LDA predicts that a Se substitutional on N (SeN) in orthorhombic Ge₂N₂O in Cmc2₁ (site fraction 1/16) (remark: doubtful: it includes the strain energy of another functional's geometry) has a substitution energy of 3.25 eV.
HSE06 predicts that the (010) surface of Cd3Hg2STe4 in P1 (9.0 Å film) has a surface energy of 0.18 J/m².
SevenNet-l3i5 (machine-learned potential) gives Ti2Ni2GeSi in Pmc21 a formation energy of -0.79 eV per atom.
r2SCAN gives a neutral S vacancy (VS) in monoclinic KAlS₂ in C2/c (32-site supercell, all Δμ = 0 relative to the elemental phases) a formation energy of 3.80 eV.
HSE06 predicts that a neutral Ta vacancy (VTa) in tetragonal TaNi in P4/mmm (calculated in a cell of 32 atoms) has a density of states within about 0.4 eV of the Fermi level of 0.719 states/eV per atom.
r2SCAN gives a Mn substitutional on Fe (MnFe) in tetragonal FePdNi₂N in P4/mmm (site fraction 1/6) a substitution energy of -0.68 eV.
r2SCAN+D3(BJ)-ATM predicts that a La substitutional on Ca (LaCa) in hexagonal Ca₂NI in P6₃/mmc (site fraction 1/16) (remark: doubtful) has a net spin moment of the cell of 0.333 μB and a largest spin moment on one atom of 0.029 μB.
LDA gives InAl2Ga2P3As2 in Cm (remark: doubtful: it includes the strain energy of another functional's geometry) a formation energy of -0.40 eV per atom.
HISS predicts that tetragonal Sr₂MgIn₂(100) in P4/mbm (7.9 Å thick) has a density of states within about 0.2 eV of the Fermi level of 0.589 states/eV per atom.
HSE06 gives Sc substituting for La (site 4 of 4) in Ba3La4O9 in R3 (1 in 8) a substitution energy of -0.98 eV.
HISS+SOC gives monoclinic Sc₄IrCu₂In in C2/m a density of states within about 0.4 eV of the Fermi level of 0.439 states/eV per atom.
r2SCAN+SOC predicts that a neutral Sb vacancy (VSb) (site 3 of 3) in orthorhombic In₆P₂AsSb₃ in Pmm2 (24-site supercell, all Δμ = 0 relative to the elemental phases) (remark: doubtful: it includes the strain energy of another functional's geometry) has a formation energy of 2.28 eV.
PBEsol predicts that rhombohedral V₂Mo₂Al₃ in R3̄m (remark: without LO-TO splitting) has a highest zone-center phonon of 370 cm⁻¹.
r2SCAN gives tetragonal Ti₅Mn₄Cu in P4/mmm (remark: doubtful) a magnetic moment of 0.28 μB per atom.
PBEsol predicts that monoclinic BaScCuTe₃(110) in P2₁/m (7.6 Å thick) has an ionization energy of 4.20 eV.
SG4 gives a Ga substitutional on Ge (GaGe) in orthorhombic Ag₂GeS₃ in Cmc2₁ (site fraction 1/6) (remark: doubtful: it includes the strain energy of another functional's geometry) a substitution energy of -0.38 eV.